Calculated properties

MACE-MPA-0 (machine-learned potential) run on GePTe3 (P2_1/m, #11) (remark: doubtful: it includes the strain energy of another functional's geometry) finished: formation energy per atom = 0.0 eV/atom